Calculated properties

crystal; case; functional; remark; result
the reaction Al(CH3)F* → Al(CH3)* + F* on Al-terminated NiAl(100); -; optB88-vdW//rev-vdW-DF2; this method puts whole depositions too far uphill; reaction energy relative to isolated adsorbed species, without coadsorbate interactions -0.40 eV
CHC(O)O* + O* → CC(O)O* + OH* on Ir(100); -; optB88-vdW//rev-vdW-DF2; not checked against measurements; reaction energy relative to isolated adsorbed species, without coadsorbate interactions 0.29 eV
reaction H2* → 2 H* on Ru(10-15) precovered with 1.2 cymene per nm²; 1.69 nm² cell, cymene: p-cymene; r²SCAN+rVV10//rev-vdW-DF2; "not checked against measurements; an adsorbed state may be short-lived; it may split as it lands"; reaction energy relative to isolated adsorbed species, without coadsorbate interactions -1.15 eV
H-covered Si(001)-(2×1) with unrebonded SB step edges, apart from the reacting sites; "reaction SiCl3* + H* → SiCl2* + HCl(g) (elimination from an adsorbed fragment; the group's Cl leaves with the other site's H) at two neighbouring atoms of a step's edge (Si-SiCl3 and Si-H), 4.73 nm² simulation cell"; HSE06-D3(BJ)//r²SCAN+rVV10; "not checked against measurements; the path's product lies well above the lowest"; "energy of reaction to the separated products 2.89 eV; ΔE(ads. products), pre-desorption reaction energy 2.60 eV; desorption energy of the gas-phase product 0.29 eV"
CCHCHCCHC* → CHCHCCHC* + C* step on the mixed Mo/Si-terminated (110) surface of tetragonal MoSi₂; -; rev-vdW-DF2; not checked against measurements; reaction energy relative to isolated adsorbed species, without coadsorbate interactions 0.46 eV
otherwise clean GaAs(001) with the β2(2×4) reconstruction; "reaction Al(CH3)2* → AlCH3* + CH3* (decomposition of an adsorbed fragment; the group's CH3 moves to a surface Ga atom that is two bonds from its site, and its Al atom bonds to a surface As atom that is bonded to its site) at a threefold atom at the trench's edge and the dimer atom that it bears (Ga-CH3 and As-Al(CH3)2), 2.55 nm² simulation cell"; ωB97M-V//r²SCAN+rVV10; "not checked against measurements; the surface rearranged as it relaxed"; energy of reaction 0.55 eV
the reaction Hf(N(CH3)2)4(NH3)* → Hf(N(CH3)2)4(NH2)* + H* on Hf/N-terminated HfN(100); -; r²SCAN+rVV10//rev-vdW-DF2; this method puts whole depositions too far uphill; reaction energy relative to isolated adsorbed species, without coadsorbate interactions -2.22 eV
clean Ge(001)-(2×1) apart from the reaction site; "reaction SiCl2* → SiCl* + Cl* (decomposition of an adsorbed fragment; the group's Cl moves to a surface Ge atom that is two bonds from its site) bridging the two atoms of one dimer (Ge and Ge), 2.56 nm² simulation cell"; r²SCAN+rVV10; not checked against measurements; energy of reaction 0.32 eV
the reaction Al(N(CH3)2)2(CH3)* → Al(N(CH3)2)(CH3)* + N(CH3)2* on Al-terminated Al3Ti(110) precovered with 8.6 C per nm²; 1.4 nm² cell; r²SCAN+rVV10//rev-vdW-DF2; "this method puts whole depositions too far uphill; the surface itself rearranges; the layer rearranges into a lower form than its reference; the layer has a lower arrangement that the search missed; may include a further rebuilding of the surface"; reaction energy relative to isolated adsorbed species, without coadsorbate interactions -0.51 eV
bare Pt(111); reaction Pt(MeCp)Me3 → C9H15Pt* + H* (dissociative adsorption), 1.07 nm² cell; rev-vdW-DF2//r²SCAN+rVV10; "not checked against measurements; its electronic state is in doubt"; "E_rxn (product vs. separated reactants) -1.35 eV; product energy referenced to the separated reactants, at the energetically preferred site found -1.41 eV"
CHCF₂(a) → CCF₂(a) + H(a) on the Rh(100) facet; -; optB88-vdW//rev-vdW-DF2; not checked against measurements; reaction energy relative to isolated adsorbed species, without coadsorbate interactions -0.34 eV
hydrogenated amorphous silicon, with 10% H (modelled as H12Si108); reaction Si-H + CH3OH → Si-OCH3 + H2 of one molecule with one Si-H bond, at one 1.5 Å bond picked for a low transition state, with the attacked Si bonded to H at 1.50, Si at 2.32, Si at 2.36 and Si at 2.37 Å, and the leaving H to 1 Si; rev-vdW-DF2 on r²SCAN+rVV10 geometries; "the same calculation in r2SCAN+rVV10 missed its lab check on reaction energies; a learned potential made the glass; some cells of the glass have a lower form"; energy change on reaction (starting from the free gas and the empty glass, by-product lost to the gas phase, negative if energetically favoured) -0.71 eV
reaction Al(N(CH3)2)2(dmap)* → Al(N(CH3)2)2* + dmap* on Al/Cu-terminated η2-CuAl(001) (axes b < c < a); dmap: 1-dimethylamino-2-propoxide; rev-vdW-DF2; this method puts whole depositions too far uphill; reaction energy relative to isolated adsorbed species, without coadsorbate interactions 0.06 eV
fluorinated bixbyite In₂O₃(111) with 3.4 F/nm²; ligand transfer F* + AlH(CH3)2 → H* + AlF(CH3)2, which hands H to a top In atom (originally bonded to 3 O and 3 F), in-plane supercell area: 1.78 nm2; RPBE//r²SCAN+rVV10; not checked against measurements; "energy change of reaction, separated reactants to products after desorption -0.51 eV; reaction energy from the separated reactants to the adsorbed products, before desorption -0.80 eV; desorption energy of the volatile product 0.29 eV"
reaction Al(CH3CH(CH2)CH3)(Cp)* → Al(Cp)* + CH3CH(CH2)CH3* on Al/Cu-terminated θ-CuAl2(101); -; rev-vdW-DF2; this method puts whole depositions too far uphill; reaction energy relative to isolated adsorbed species, without coadsorbate interactions -0.20 eV
bare TiN(100); etch step ClF3(g) → Cl (on 1 Ti) + 3 F (each on 1 Ti) (ClF3 breaking its Cl-F bond), 1.16 nm² cell; r²SCAN+rVV10; not checked against measurements; product energy with respect to the separated reactants -13.80 eV
Ta(CH₂)(CH₃)* → Ta(CH₃)* + CH₂* on TaN(10-11) (ε phase, N-term.); -; optB88-vdW//rev-vdW-DF2; this method puts whole depositions too far uphill; reaction energy relative to isolated adsorbed species, without coadsorbate interactions 0.17 eV
SiH₂Cl₂* → SiH₂Cl* + Cl* on Ni/Si-terminated NiSi(111) with 1.9 (EtCp) per nm² already adsorbed; periodic surface cell of 1.54 square nanometres; rev-vdW-DF2; "not checked against measurements; an adsorbed state may be short-lived"; reaction energy relative to isolated adsorbed species, without coadsorbate interactions -1.41 eV
otherwise clean GaSb(110); "reaction CH3* → CH2* + H* (decomposition of an adsorbed fragment; the group's H moves to a surface Ga atom that is two bonds from its site, and its C atom bonds to a surface Sb atom that is bonded to its site) at two bonded surface atoms (Ga-CH3 and Sb-H), 1.58 nm² cell"; rev-vdW-DF2//r²SCAN+rVV10; not checked against measurements; energy of reaction 1.27 eV
hydrogenated amorphous silicon carbonitride (SiCN:H) with 21% H (modelled as Si46N32C26H28); reaction Si-C + H2 → Si-H + H-C of one molecule with one Si-C bond, at one 2.03 Å bond picked for a low transition state, with the attacked Si bonded to 2 N and 2 C, and the leaving C to 4 Si at angles of 112°, 121° and 131° to the bond; rev-vdW-DF2 on r²SCAN+rVV10 geometries; "the same calculation in r2SCAN+rVV10 missed its lab check on reaction energies; the glass is a bond-switching model; this glass's gap and easiest reactions may be those of defects"; overall reaction energy from the free gas molecule and guest-free glass to the product (negative if downhill) -0.10 eV
the reaction CH3CH2I* → CH3CHI* + H* on Mo(110) precovered with 10.7 O per nm²; 1.12 nm² cell; rev-vdW-DF2; "not checked against measurements; the layer rearranges into a higher form than its reference, and a lower one may exist; an adsorbed state may be short-lived; the layer rearranges into a lower form than its reference; the layer has a lower arrangement that the search missed"; reaction energy relative to isolated adsorbed species, without coadsorbate interactions 0.33 eV
the reaction CH3CH* → CH3* + CH* on Si/Ti-terminated Ti5Si3(0001); -; optB88-vdW//rev-vdW-DF2; "not checked against measurements; the program warned about an electronic state"; reaction energy relative to isolated adsorbed species, without coadsorbate interactions -0.86 eV
reaction SiH₃SiH₂* → SiH₃* + SiH₂* on Ru/Si-terminated CsCl-type RuSi(110) precovered with 8.2 Si per nm²; periodic surface cell of 0.97 square nanometres; optB88-vdW//rev-vdW-DF2; "not checked against measurements; the surface itself rearranges; an adsorbed state may be short-lived; a pose with a barely broken bond is lower"; reaction energy relative to isolated adsorbed species, without coadsorbate interactions -0.84 eV
amorphous SnO2; reaction Sn-O + CH3OH → Sn-OCH3 + H-O of one molecule with one Sn-O bond, at one 2.11 Å bond picked as typical, with the attacked Sn bonded to 6 O, and the leaving O to 3 Sn at angles of 104° and 104° to the bond; r²SCAN on r²SCAN+rVV10 geometries; "the same calculation in r2SCAN+rVV10 missed its lab check on reaction energies; a learned potential made the glass; other bonds change too; the search is unsure in glasses with a metal; the molecule falls apart with no barrier; includes a lasting rearrangement of the glass"; overall reaction energy from the free gas molecule and guest-free glass to the product (negative if downhill) 3.98 eV
La₂Si₂O₇ in the amorphous state; reaction Si-O + HBr → Si-Br + H-O of one molecule with one Si-O bond, one site chosen for a low-lying TS, d(Si–O) = 1.66 Å, ∠Si–O–Si = 123°, 4 O on the attacked Si, 2 Si on the leaving O; r²SCAN on r²SCAN+rVV10 geometries; "the same calculation in r2SCAN+rVV10 missed its lab check on reaction energies; a learned potential made the glass; other bonds change too; the search is unsure in glasses with a metal"; overall reaction energy from the free gas molecule and guest-free glass to the product (negative if downhill) 0.76 eV
β-Si3N4(0001) with 6.0 Cl and 6.0 NH per nm²; etch step (*N)2(*NH)SiCl + HF(g) + H2O(g) → (*N)2SiClF + *NH2 + H2O(g) (HF breaking the Si-N back bond (to *NH), with H2O as the proton's relay), 1.50 nm² cell; HSE06-D3(BJ)//r²SCAN+rVV10 with a CCSD(T) cluster correction; "not checked against measurements; the path runs on past a lower adduct"; "ΣE(isolated products) − ΣE(isolated reactants) 1.51 eV; reaction energy from separated reactants to adsorbed products 1.31 eV; desorption energy E_des of the volatile product 0.20 eV"
Si₄₀C₄₄H₆₀ model of a-SiC:H at 42 at% H; reaction Si-H + H2S → Si-SH + H2 of one molecule with one Si-H bond, H bound to 1 Si is displaced from Si with 1 H and 3 C ligands, at a single representative 1.51 Å bond; PBE0-D3(BJ) on r²SCAN+rVV10 geometries; "the same calculation in r2SCAN+rVV10 missed its lab check on reaction energies; the glass is a bond-switching model"; energy change on reaction (starting from the free gas and the empty glass, by-product lost to the gas phase, negative if energetically favoured) 0.35 eV
the reaction CHCHN* → C2H2* + N* on Al-terminated Ni2Al3(10-11); -; r²SCAN+rVV10//rev-vdW-DF2; not checked against measurements; reaction energy relative to isolated adsorbed species, without coadsorbate interactions -1.25 eV
SiBr₃N(CH₃)₂(a) → SiBr₂N(CH₃)₂(a) + Br(a) on the Si-terminated (110) face of Mo₅Si₃; -; rev-vdW-DF2; not checked against measurements; reaction energy relative to isolated adsorbed species, without coadsorbate interactions -1.89 eV
non-crystalline SiO₂ with 4.1 surface OH per nm²; "reaction O-H* + O-SiF3* → (O)2SiF2* + HF (later ligand exchange; following O-H* + SiF4 → O-SiF3* + HF; the grafted Si is bonded to one O of the surface), 1.45 nm² simulation cell"; r²SCAN+rVV10; "not checked against measurements; one patch of a glass that a learned potential made"; "energy of reaction to the separated products 0.81 eV; ΔE(ads. products), pre-desorption reaction energy 0.38 eV; desorption energy of the gas-phase product 0.43 eV"
SiHBr₃* → SiBr₃* + H* elementary reaction on Si-terminated ZrSi₂ ((021) facet, axes c < a < b); -; RPBE//rev-vdW-DF2; not checked against measurements; reaction energy relative to isolated adsorbed species, without coadsorbate interactions -1.00 eV
the reaction AlCl2I* → AlClI* + Cl* on Al-terminated D023-ZrAl3(110); -; optB88-vdW//rev-vdW-DF2; this method puts whole depositions too far uphill; reaction energy relative to isolated adsorbed species, without coadsorbate interactions -0.05 eV